Q: What does r2SCAN meta-GGA give for tetragonal CaRh2GaSi (100) (space group I4mm) (t_film = 8.2 Å)?
A: The average nearest-neighbour interatomic distance is 2.498 angstrom, the geometric slab thickness excluding atomic radii is 6.473 angstrom and the minimum atomic pair distance r_min is 2.282 angstrom.

Task: estimate the r2SCAN meta-GGA result for tetragonal Hf5Te4 (110) (space group I4/m) (t_film = 7.5 Å).
Answer: average nearest-neighbour interatomic distance 2.873 angstrom, geometric slab thickness excluding atomic radii 5.167 angstrom and minimum atomic pair distance r_min 2.861 angstrom

Q: What does r2SCAN meta-GGA give for tetragonal MgLa2Y (100) (space group I-4m2) (t_film = 4.9 Å)?
A: The average nearest-neighbour interatomic distance is 3.335 angstrom, the geometric slab thickness excluding atomic radii is 3.118 angstrom and the minimum atomic pair distance r_min is 3.323 angstrom.

Task: estimate the DFT (PBEsol) result for monoclinic BiGaSe3 (010) (space group P21/m) (t_film = 15.6 Å).
Answer: average nearest-neighbour interatomic distance 2.528 angstrom, geometric slab thickness excluding atomic radii 14.15 angstrom and minimum atomic pair distance r_min 2.335 angstrom

Task: estimate the r2SCAN meta-GGA result for the (100) surface of AuCu2Zn (space group I4/mmm) (3.8 Å film).
Answer: average nearest-neighbour interatomic distance 2.544 angstrom, geometric slab thickness excluding atomic radii 2.029 angstrom and minimum atomic pair distance r_min 2.498 angstrom

Q: What does r2SCAN meta-GGA give for the (100) surface of HfZrBi (space group I4mm) (11.2 Å film)?
A: The average nearest-neighbour interatomic distance is 3.085 angstrom, the geometric slab thickness excluding atomic radii is 9.634 angstrom and the minimum atomic pair distance r_min is 3.050 angstrom.

Q: What does DFT (PBEsol) give for a slab model of the (11-20) surface of ordered Hf0.5Ti0.5Ni (~8 Å thick, indexed on the ordered crystal's axes, outermost Ni replaced by Co)?
A: The average nearest-neighbour interatomic distance is 2.394 angstrom, the distance between the outermost atomic planes is 6.175 angstrom and the nearest-neighbor distance between a substituted site and the rest of the film is 2.357 angstrom.

Q: What does DFT (PBEsol) give for the (100) surface of CaMgSi2P4 (space group I-4) (15.8 Å film)?
A: The average nearest-neighbour interatomic distance is 2.324 angstrom, the geometric slab thickness excluding atomic radii is 15.56 angstrom and the minimum atomic pair distance r_min is 2.160 angstrom.

Task: estimate the r2SCAN meta-GGA result for tetragonal dichromium boride (100) (t_film = 5.1 Å) (remark: doubtful).
Answer: average nearest-neighbour interatomic distance 2.114 angstrom, geometric slab thickness excluding atomic radii 4.491 angstrom and minimum atomic pair distance r_min 2.058 angstrom

Task: estimate the HSE06 hybrid DFT result for tetragonal ordered PbSe0.75Te0.25 (110) (space group P4/mmm) (t_film = 15.5 Å).
Answer: average nearest-neighbour interatomic distance 2.972 angstrom, geometric slab thickness excluding atomic radii 12.93 angstrom and minimum atomic pair distance r_min 2.878 angstrom

Task: estimate the DFT (PBEsol) result for orthorhombic MnNi5 (010) (space group Cmmm) (t_film = 5.2 Å).
Answer: average nearest-neighbour interatomic distance 2.414 angstrom, geometric slab thickness excluding atomic radii 3.345 angstrom and minimum atomic pair distance r_min 2.413 angstrom

Q: What does DFT (PBEsol) give for monoclinic Ru3CoNi2 (010) (space group Cm) (t_film = 6.5 Å)?
A: The average nearest-neighbour interatomic distance is 2.444 angstrom, the geometric slab thickness excluding atomic radii is 5.030 angstrom and the minimum atomic pair distance r_min is 2.388 angstrom.

Q: What does r2SCAN meta-GGA give for orthorhombic Ag2ZnF5 (001) (space group Cmcm) (t_film = 10.6 Å)?
A: The average nearest-neighbour interatomic distance is 2.051 angstrom, the geometric slab thickness excluding atomic radii is 8.747 angstrom and the minimum atomic pair distance r_min is 1.926 angstrom.

Q: What does HSE06 hybrid DFT give for orthorhombic InGa4AsSb4 (100) (space group Imm2) (t_film = 4.3 Å)?
A: The average nearest-neighbour interatomic distance is 2.557 angstrom, the geometric slab thickness excluding atomic radii is 3.212 angstrom and the minimum atomic pair distance r_min is 2.444 angstrom.

Task: estimate the r2SCAN meta-GGA result for rhombohedral Hf2NbMoC4 (11-20) (space group R3m) (t_film = 6.4 Å).
Answer: average nearest-neighbour interatomic distance 2.093 angstrom, geometric slab thickness excluding atomic radii 4.776 angstrom and minimum atomic pair distance r_min 1.998 angstrom

Q: What does r2SCAN meta-GGA give for tetragonal SrMg2PtIn (100) (space group I4mm) (t_film = 8.7 Å)?
A: The average nearest-neighbour interatomic distance is 2.759 angstrom, the geometric slab thickness excluding atomic radii is 7.008 angstrom and the minimum atomic pair distance r_min is 2.595 angstrom.

Q: What does DFT (PBEsol) give for a slab model of the (110) surface of HfZrCSi (~12 Å thick, indexed on the ordered crystal's axes, outermost Si replaced by Al)?
A: The average nearest-neighbour interatomic distance is 2.413 angstrom, the distance between the outermost atomic planes is 11.87 angstrom and the nearest-neighbor distance between a substituted site and the rest of the film is 2.670 angstrom.

Q: What does HSE06 hybrid DFT give for monoclinic SrTlO2Br (010) (space group P21/m) (t_film = 6.5 Å)?
A: The average nearest-neighbour interatomic distance is 2.279 angstrom, the geometric slab thickness excluding atomic radii is 4.709 angstrom and the minimum atomic pair distance r_min is 1.976 angstrom.

Task: estimate the DFT (PBEsol) result for orthorhombic NbFe4B2 (100) (space group Cmmm) (t_film = 8.4 Å).
Answer: average nearest-neighbour interatomic distance 2.047 angstrom, geometric slab thickness excluding atomic radii 7.007 angstrom and minimum atomic pair distance r_min 1.681 angstrom

Q: What does r2SCAN meta-GGA give for orthorhombic SrAgAl2Si (010) (space group Imm2) (t_film = 4.4 Å)?
A: The average nearest-neighbour interatomic distance is 2.678 angstrom, the geometric slab thickness excluding atomic radii is 2.698 angstrom and the minimum atomic pair distance r_min is 2.501 angstrom.

Q: What does HSE06 hybrid DFT give for the (010) surface of Cs2OsO2F4 (space group C2/m) (9.5 Å film)?
A: The average nearest-neighbour interatomic distance is 2.106 angstrom, the geometric slab thickness excluding atomic radii is 9.159 angstrom and the minimum atomic pair distance r_min is 1.723 angstrom.

Task: estimate the DFT (PBEsol) result for rhombohedral NbCo3 (0001) (space group R-3m) (t_film = 20.5 Å).
Answer: average nearest-neighbour interatomic distance 2.460 angstrom, geometric slab thickness excluding atomic radii 18.46 angstrom and minimum atomic pair distance r_min 2.401 angstrom

Q: What does r2SCAN meta-GGA give for the (100) surface of LaRuAsO (space group P4/nmm) (4.1 Å film)?
A: The average nearest-neighbour interatomic distance is 2.310 angstrom, the geometric slab thickness excluding atomic radii is 2.627 angstrom and the minimum atomic pair distance r_min is 2.270 angstrom.

Q: What does r2SCAN meta-GGA give for hexagonal YFe6Si6 (10-11) (space group P6/mmm) (t_film = 11.1 Å)?
A: The average nearest-neighbour interatomic distance is 2.439 angstrom, the geometric slab thickness excluding atomic radii is 10.21 angstrom and the minimum atomic pair distance r_min is 2.368 angstrom.